Calculations on 2H-ZnSe with r2SCAN yield a second-order elastic constant C11 of 107 GPa, a second-order elastic constant C12 of 49.0 GPa, a second-order elastic constant C13 of 36.5 GPa, a second-order elastic constant C33 of 127 GPa and a second-order elastic constant C44 of 24.7 GPa.
With r2SCAN, we obtain for AgRhSe4 (P2/m, No. 10) a second-order elastic constant C11 of 74.8 GPa, a second-order elastic constant C12 of 38.7 GPa, a second-order elastic constant C13 of 14.0 GPa, a second-order elastic constant C22 of 133 GPa, a second-order elastic constant C23 of 32.6 GPa and a second-order elastic constant C33 of 78.8 GPa.
With r²SCAN+rVV10, we obtain for HgZn2Se3 (Cc) a second-order elastic constant C44 of 19.7 GPa, a second-order elastic constant C55 of 19.3 GPa, a second-order elastic constant C66 of 26.4 GPa, a second-order elastic constant C15 of 9.1 GPa, a second-order elastic constant C25 of -8.6 GPa and a second-order elastic constant C35 of 0.4 GPa.
Calculations on Ca3Ag2Ge (P-3m1, No. 164) with r2SCAN yield a second-order elastic constant C11 of 84.8 GPa, a second-order elastic constant C12 of 27.7 GPa, a second-order elastic constant C13 of 23.6 GPa, a second-order elastic constant C33 of 87.6 GPa, a second-order elastic constant C44 of 24.9 GPa and a second-order elastic constant C14 of -5.0 GPa.
With r²SCAN+rVV10, we obtain for K4P3 (Cmcm) a second-order elastic constant C44 of 9.9 GPa, a second-order elastic constant C55 of 18.7 GPa and a second-order elastic constant C66 of 16.8 GPa.
Calculations on K2NaBP2 (C2/m, No. 12) with r²SCAN+rVV10 yield a second-order elastic constant C11 of 27.5 GPa, a second-order elastic constant C12 of 16.1 GPa, a second-order elastic constant C13 of 20.2 GPa, a second-order elastic constant C22 of 45.3 GPa, a second-order elastic constant C23 of 13.7 GPa and a second-order elastic constant C33 of 38.3 GPa.
Calculations on Au3Zn2 (Fdd2, No. 43) with r2SCAN yield a second-order elastic constant C11 of 168 GPa, a second-order elastic constant C12 of 108 GPa, a second-order elastic constant C13 of 121 GPa, a second-order elastic constant C22 of 205 GPa, a second-order elastic constant C23 of 111 GPa and a second-order elastic constant C33 of 182 GPa.
With r2SCAN, we obtain for Zr2Ru5SiB2 (P4/mbm, No. 127) a second-order elastic constant C11 of 446 GPa, a second-order elastic constant C12 of 204 GPa, a second-order elastic constant C13 of 144 GPa, a second-order elastic constant C33 of 479 GPa, a second-order elastic constant C44 of 116 GPa and a second-order elastic constant C66 of 164 GPa.
With r2SCAN, we obtain for YIrSi2 (Cmcm, No. 63) a second-order elastic constant C44 of 50.7 GPa, a second-order elastic constant C55 of 33.2 GPa and a second-order elastic constant C66 of 59.0 GPa.
Calculations on Y2Ru2Zn (Immm, No. 71) with r2SCAN yield a second-order elastic constant C44 of 27.6 GPa, a second-order elastic constant C55 of 41.2 GPa and a second-order elastic constant C66 of 44.6 GPa.
Calculations on LaTiIr2Ga (I-4m2, No. 119) with r2SCAN yield a second-order elastic constant C11 of 161 GPa, a second-order elastic constant C12 of 129 GPa, a second-order elastic constant C13 of 129 GPa, a second-order elastic constant C33 of 201 GPa, a second-order elastic constant C44 of 12.4 GPa and a second-order elastic constant C66 of 36.6 GPa.
With r²SCAN+U, we obtain for Mg2VO2(BO3) (Pbam, No. 55) a second-order elastic constant C44 of 50.5 GPa, a second-order elastic constant C55 of 71.1 GPa and a second-order elastic constant C66 of 132 GPa.
Calculations on C26H32N2 (P-1, No. 2) with r²SCAN+rVV10 yield a second-order elastic constant C45 of -0.8 GPa, a second-order elastic constant C46 of -0.3 GPa and a second-order elastic constant C56 of 0.2 GPa.
With r2SCAN, we obtain for Sc2NbRu5Si2 (P4/mbm, No. 127) a second-order elastic constant C11 of 323 GPa, a second-order elastic constant C12 of 159 GPa, a second-order elastic constant C13 of 140 GPa, a second-order elastic constant C33 of 382 GPa, a second-order elastic constant C44 of 110 GPa and a second-order elastic constant C66 of 121 GPa.
With r²SCAN+U, we obtain for Mn4(PO4)3 (Cc, No. 9) a second-order elastic constant C44 of 34.2 GPa, a second-order elastic constant C55 of 35.6 GPa, a second-order elastic constant C66 of 23.5 GPa, a second-order elastic constant C15 of 0.6 GPa, a second-order elastic constant C25 of -12.1 GPa and a second-order elastic constant C35 of -0.5 GPa.
Calculations on Pr2SbO5F (P21/c, No. 14) with r2SCAN yield a second-order elastic constant C44 of 66.7 GPa, a second-order elastic constant C55 of 48.7 GPa, a second-order elastic constant C66 of 72.9 GPa, a second-order elastic constant C15 of 14.9 GPa, a second-order elastic constant C25 of -14.7 GPa and a second-order elastic constant C35 of 10.5 GPa.